| crystal | space group | case | functional | remark | result |
|---|---|---|---|---|---|
| alpha-Al$_{2}$O$_{3}$ | #167 | Ga replacing Al complexed with the H interstitial, net spin 0 μB at charge +1 and 1 μB at charge 0, in a metastable form at charge +1 | r2SCAN | one charge is never the lowest (negative U); one vibration describes it poorly; such values missed their lab check | Huang–Rhys factor in charge state +1, starting from the geometry of charge state 0 26; energy of the effective phonon mode at charge +1, 1D configuration coordinate for the +1/0 transition 158 meV; energy of the effective phonon mode at charge 0, 1D configuration coordinate for the +1/0 transition 70 meV |
| alpha-quartz SiO2 | P3221 | C on Si's site next to a vacancy of O, net spin 0 μB at charge -2 and 1 μB at charge -3, in a metastable form at charge -2 | r2SCAN | it has rearranged away from the named sites; an unsure charge correction; one vibration describes it poorly; such values missed their lab check | Huang–Rhys factor in charge state -2, starting from the geometry of charge state -3 48; energy of the effective phonon mode at charge -2, 1D configuration coordinate for the -2/-3 transition 42 meV; energy of the effective phonon mode at charge -3, 1D configuration coordinate for the -2/-3 transition 20 meV |
| HfZrO$_{4}$ | #7 | S replacing O, on the O site with 2 Hf + 2 Zr neighbours at a mean 2.19 Å, net spin 1 μB at charge +5 and 0 μB at charge +4, in a metastable form at charge +4 | r2SCAN | it has rearranged away from the named sites; one charge is never the lowest (negative U); an unsure charge correction; one vibration describes it poorly; a lower structure may be missing; from an extrapolated curve; such values missed their lab check | Huang–Rhys factor in charge state +5, starting from the geometry of charge state +4 38 |
| wurtzite AlN | #186 | Si replacing Al complexed with a N vacancy defect, net spin 0 μB at charge -2 and 1 μB at charge -3 | DD-r2SCAN | one charge is never the lowest (negative U); one vibration describes it poorly; such values missed their lab check | Huang–Rhys factor in charge state -2, starting from the geometry of charge state -3 23; energy of the effective phonon mode at charge -2, 1D configuration coordinate for the -2/-3 transition 42 meV; Huang–Rhys factor in charge state -3, starting from the geometry of charge state -2 31; energy of the effective phonon mode at charge -3, 1D configuration coordinate for the -2/-3 transition 36 meV; FWHM at 0 K of the luminescence from hole capture by a centre of charge -3 0.40 eV |
| zincblende GaP | #216 | P vacancy defect, net spin 0 μB at charge +1 and 1 μB at charge 0 | r2SCAN | one charge is never the lowest (negative U); one vibration describes it poorly; such values missed their lab check | Huang–Rhys factor in charge state +1, starting from the geometry of charge state 0 41; energy of the effective phonon mode at charge +1, 1D configuration coordinate for the +1/0 transition 10 meV; Huang–Rhys factor in charge state 0, starting from the geometry of charge state +1 39; energy of the effective phonon mode at charge 0, 1D configuration coordinate for the +1/0 transition 10 meV; FWHM at 0 K of the luminescence from hole capture by a centre of charge 0 0.14 eV |